DFT results

(100) rutile vanadium dioxide surface, 6.8-Å-thick slab by PBE (remark: doubtful: it includes the strain energy of another functional's geometry) → E_surf 0.7 J m-2
V2SbTeS [P21/m], (010) surface, 8.3 Å film by PBEsol → density of states within about 0.2 eV of the Fermi energy 0.971 states/eV per atom
tungsten telluride, 2D form by PBE → E_vac − E_VBM 4.6 eV
In3Ga2P4As [Cm], neutral Ga vacancy (next to 4 P), 30-atom cell, from the pure elements by PBE+D3(BJ) (remark: doubtful: it includes the strain energy of another functional's geometry) → E_form 4.0 eV